HSE run on LaLuB2O6 [P21/c] finished: calculated band-gap energy = 7.0 eV
HSE run on orthorhombic BiSbSe3 finished: calculated band-gap energy = 1.2 eV
HSE run on Ca3As2S6 [P-1] finished: calculated band-gap energy = 2.8 eV
HSE run on sillenite Bi12ZrO20 finished: calculated band-gap energy = 3.4 eV